DFT results

Ti₄MoC₅ (titanium molybdenum carbide) in R-3m, +1.5% uniaxial strain along [0001], other dimensions held / PET-MAD-S 1.6 (machine-learned potential) / strain energy 3.082 meV/atom / tension-positive uniaxial stress 6.444 GPa
Sn₃GeSi₂N₈ in Imm2, -2.4% biaxial strain in the (010) plane, other dimensions held / PET-OMAD-S (machine-learned potential) / strain energy 22.55 meV/atom / half-trace of the in-plane stress tensor (compression negative) -14.16 GPa